First-principles data

We ran hybrid DFT (HSE06) on the indium arsenide InAs and found that its calculated smallest direct gap is 0.25 eV. Measurements on it find a band gap of 0.35 eV (298 K).